First-principles data

rock salt GdS, -1.5% biaxial strain in the (11-20) plane | PBEsol | D(E) averaged from about 0.4 eV below to about 0.4 eV above E_F: 0.795 states/eV per atom | maximum atom-resolved spin moment: 6.724 Bohr magnetons | total energy per atom referenced to zero strain: 5.802 meV/atom | half-trace of the in-plane stress tensor (compression negative): -2.841 GPa
Rh-Co compound RhCo in R3̄m, no. 166 | PBEsol | D(E) averaged from about 0.4 eV below to about 0.4 eV above E_F: 1.449 states/eV per atom | spin polarization near the Fermi level: -18.87 % | maximum atom-resolved spin moment: 1.698 Bohr magnetons
As₈GaSb₇ in Pm, no. 6, on the lattice of In7GaAs8 | PBE+D4 | D(E) averaged from about 0.4 eV below to about 0.4 eV above E_F: 0.372 states/eV per atom
AlP2N3 in P-6m2 | r2SCAN+rVV10 | D(E) averaged from about 0.4 eV below to about 0.4 eV above E_F: 0.279 states/eV per atom
tantalum niobium sulfide TaNb₃S₈ in P2/m, no. 10, +1.5% biaxial strain in the (001) plane | r2SCAN | D(E) averaged from about 0.4 eV below to about 0.4 eV above E_F: 0.544 states/eV per atom
zirconium molybdenum sulfide ZrMo₃S₈ in Pmm2, no. 25, +2.4% biaxial strain in the (010) plane, other dimensions held | PBE+D3(BJ) (remark: doubtful: the average over energy may be far from the value at the Fermi level itself, and can even change the other way) | D(E) averaged from about 0.4 eV below to about 0.4 eV above E_F: 0.311 states/eV per atom
HfReS₂Se₂ in P3m1, no. 156 | LDA | D(E) averaged from about 0.4 eV below to about 0.4 eV above E_F: 0.457 states/eV per atom
Pt5Se4 in P21/c | AM05 | D(E) averaged from about 0.4 eV below to about 0.4 eV above E_F: 0.340 states/eV per atom
Fe-Co-Ni compound Fe₈Co₇Ni in P4/mmm, no. 123 | PBEsol | D(E) averaged from about 0.4 eV below to about 0.4 eV above E_F: 0.762 states/eV per atom | spin polarization near the Fermi level: -59.91 % | maximum atom-resolved spin moment: 2.842 Bohr magnetons
CrFeCuGa in P4mm, at 12 GPa | PBE | D(E) averaged from about 0.4 eV below to about 0.4 eV above E_F: 0.811 states/eV per atom | maximum atom-resolved spin moment: 2.837 Bohr magnetons
LuCo4B in P6/mmm, no spin | PBE | D(E) averaged from about 0.4 eV below to about 0.4 eV above E_F: 1.393 states/eV per atom
C₃Si₂Ta in P3m1, no. 156, -1.6% biaxial strain in the (0001) plane | optB88-vdW | D(E) averaged from about 0.4 eV below to about 0.4 eV above E_F: 0.216 states/eV per atom
thallium nickel oxide TlNiO₃ in R3c, no. 161 | r2SCAN | D(E) averaged from about 0.4 eV below to about 0.4 eV above E_F: 0.139 states/eV per atom | spin polarization near the Fermi level: 91.87 % | maximum atom-resolved spin moment: 0.992 Bohr magnetons
Hf3ZrSe3STe4 in Cm | PBE+D3(BJ) | D(E) averaged from about 0.4 eV below to about 0.4 eV above E_F: 0.223 states/eV per atom
Mo4GaSe4S4 in Cm, -2.25% uniaxial strain along [001] | PBEsol (remark: doubtful) | D(E) averaged from about 0.4 eV below to about 0.4 eV above E_F: 0.319 states/eV per atom | spin polarization near the Fermi level: -14.79 %
titanium platinum selenide Ti₂Pt₃Se₁₀ in P3̄m1, no. 164 | GFN1-xTB (tight binding) | D(E) averaged from about 0.4 eV below to about 0.4 eV above E_F: 0.831 states/eV per atom
palladium nickel germanide PdNi₃Ge₄ in P2₁/m, no. 11 | WC | D(E) averaged from about 0.4 eV below to about 0.4 eV above E_F: 0.338 states/eV per atom
iron cobalt nickel silicide Fe₂Co₆NiSi₃ in I4/mmm, no. 139, +2% uniaxial strain along [100] | WC | D(E) averaged from about 0.4 eV below to about 0.4 eV above E_F: 0.877 states/eV per atom | spin polarization near the Fermi level: -43.46 % | maximum atom-resolved spin moment: 2.669 Bohr magnetons
Sr3NbZr2O9 in P4/mmm | PBEsol (remark: doubtful) | D(E) averaged from about 0.4 eV below to about 0.4 eV above E_F: 0.148 states/eV per atom
H₃LiNbO in P1̄, no. 2 | PBE | D(E) averaged from about 0.4 eV below to about 0.4 eV above E_F: 0.156 states/eV per atom
vanadium tungsten nitride V₃W₄N₇ in P3m1, no. 156 | revTPSS | D(E) averaged from about 0.4 eV below to about 0.4 eV above E_F: 0.432 states/eV per atom
zirconium tantalum carbide Zr₃Ta₅C₈ in R3̄m, no. 166, -0.8% uniaxial strain along [0001] | PBE | D(E) averaged from about 0.4 eV below to about 0.4 eV above E_F: 0.278 states/eV per atom
hafnium vanadium selenide HfVSe₄ in Pc, no. 7, +1.5% biaxial strain in the (001) plane, other dimensions held | LDA | D(E) averaged from about 0.4 eV below to about 0.4 eV above E_F: 0.457 states/eV per atom | spin polarization near the Fermi level: 71.73 % | maximum atom-resolved spin moment: 1.419 Bohr magnetons
Sr2NbRuO6 in P4/mbm | RPBE | D(E) averaged from about 0.4 eV below to about 0.4 eV above E_F: 0.263 states/eV per atom | spin polarization near the Fermi level: -46.73 % | maximum atom-resolved spin moment: 0.686 Bohr magnetons
Mo₆PbS₈ Chevrel phase, +2.4% biaxial strain in the (0001) plane | LDA (remark: doubtful) | D(E) averaged from about 0.4 eV below to about 0.4 eV above E_F: 0.502 states/eV per atom
cobalt antimonide CoSb₂ in Pa3̄, no. 205 | LDA | D(E) averaged from about 0.4 eV below to about 0.4 eV above E_F: 0.899 states/eV per atom
chromium nitride CrN in I4/mmm, no. 139, +2% uniaxial strain along [001] | LDA (remark: doubtful) | D(E) averaged from about 0.4 eV below to about 0.4 eV above E_F: 0.777 states/eV per atom
tantalum tungsten nitride TaW₂N₃ in P6̄2c, no. 190, +2.4% biaxial strain in the (0001) plane | r2SCAN | D(E) averaged from about 0.4 eV below to about 0.4 eV above E_F: 0.476 states/eV per atom
ZrNb5CN5 in P3m1, at 8 GPa | PBE | D(E) averaged from about 0.4 eV below to about 0.4 eV above E_F: 0.398 states/eV per atom
sodium carbide NaC₁₂ in P6/mmm, no. 191 | LDA | D(E) averaged from about 0.4 eV below to about 0.4 eV above E_F: 0.132 states/eV per atom
C₇Ge₅ in Cm, no. 8, at 4 GPa | PBEsol | D(E) averaged from about 0.4 eV below to about 0.4 eV above E_F: 0.162 states/eV per atom
HfOs2 in P63/mmc | r2SCAN | D(E) averaged from about 0.4 eV below to about 0.4 eV above E_F: 0.825 states/eV per atom